Calculated properties

Formula, Space group, Case, Functional, Total magnetic moment per atom [μ_B/atom], observed
monoclinic Co2Pt2Ni3, "C2/m, no. 12", "+2.4% uniaxial strain along [010], other dimensions held", DFT-LDA, 0.88, -
rhombohedral cobalt metastannate, "R-3, no. 148", -3% uniaxial strain along [0001], DFT-LDA, 0.60, -
ZrCo2Al, P4/mmm, P4/mmm order with 67% unlike pairs, MS0, 0.29, ZrCo2Al (Fm-3m): saturation moment per atom 0.152 μB (at 4.2 or 5 K)
tetragonal oxygen, "P4_2/mnm, no. 136", -, TASK, 1.00, -
orthorhombic TiMo2Co, "Imm2, no. 44", spins up-up-down-down, r²SCAN, 0.00, -
trigonal Pt3Co3Ni4, "P3m1, no. 156", -, HSE, 1.00, -
rhombohedral RuGaCl6, "R-3, no. 148", -, WC, 0.11, -
monoclinic CaFeOTe, "P2_1/m, no. 11", +1% biaxial strain in the (001) plane, GGA-PBEsol, 0.00, -